First-principles data

[r²SCAN+rVV10] ordered Cs₀.₇₅Rb₀.₂₅Cl (space group Cmmm, orthorhombic): rms displacement at 298 K (Cl, a) = 0.185 Å, rms displacement at 298 K (Cl, b) = 0.188 Å, rms displacement at 298 K (Cl, c) = 0.186 Å